We ran r²SCAN on Sr3Cu2S2F4 (space group R-3m) and found that its E_form is -2.8 eV per atom.
We ran r²SCAN on PaUCo2 (space group Pmma) and found that its ρ_calc is 13.54 g cm⁻³, its formation energy ΔEcp relative to the most competing phases is 90 meV atom⁻¹, its cohesive energy is 5.40 eV per atom and its electronic DOS g(EF) is 1.12 per eV per atom.
We ran PBEsol on Ru2HfAl (space group Fm-3m) and found that its Allen–Dynes logarithmic average frequency is 18.2 meV, its defect-free London length λL is 48 nm, its clean-limit coherence length is 904 nm and its product λ⟨ω²⟩ of EPC constant and mean square phonon frequency is 179 meV².
We ran r²SCAN on HoScB4 (space group Pbam) and found that its lowest principal value of ρe-ph at 300 K from the r2SCAN functional is 29.73 μΩ cm.
When K2SiO3 (space group Cmcm) is calculated with r²SCAN, the ρ_calc is 2.59 g cm⁻³ and the cohesive energy is 5.00 eV per atom. As measured, K2SiO3 (orthorhombic) has a density of 2.417 g/cm³.
When LiMnS2 (space group Pnnm) is calculated with r²SCAN, the maximum magnetic moment on an individual atom is 3.59 μ_B, the μ_0M_s is 0.00 T and the min(E_non-FM) − EFM is -20 meV per magnetic atom.
When RbAuS (space group Cmcm) (temperature: 300, bands: hse06, carriers: holes, doping: 19) is calculated with phonons at Γ and the response to a field (r2SCAN), the static dielectric constant used in AMSET is 8.4 and the effective polar phonon frequency in energy units is 12 meV.
We ran PBE on ThMoB2 (space group Pnma) and found that its E_form is -0.4 eV per atom.
When Cs2TlIrBr6 (space group Fm-3m) (element: Cs) is calculated with r²SCAN, the lowest r2SCAN phonon frequency among zone-center optical and cell-doubling modes is 16 cm-1.
We ran r2SCAN+rVV10 on AcI (space group P63/mmc) and found that its ρ_calc is 7.96 g cm⁻³, its formation energy ΔEcp relative to the most competing phases is 0 meV atom⁻¹, its cohesive energy is 3.88 eV per atom and its electronic DOS g(EF) is 0.40 per eV per atom.
When SrRhGeH (space group P4/nmm) is calculated with r²SCAN, the E_form is -0.8 eV per atom.
We ran a learned potential, quasi-harmonic to first order, on a structure that the potential relaxed and DFT didn't on Ca5Pd6Ge6 (space group Im-3m) and found that its average linear thermal expansion coefficient at 300 K (machine-learning potential) is 13.1 10⁻⁶/K, its mean αL (ML potential, 300–1000 K) is 13.5 10⁻⁶/K, its average Grüneisen parameter at 300 K from a machine-learning potential is 1.57, its αV KT (300 K, ML potential) is 3.16 MPa/K, its a-axis CTE at 300 K (MLIP) is 13.1 10⁻⁶/K and its linear thermal expansion coefficient along the b axis at 300 K from a machine-learned potential is 13.1 10⁻⁶/K.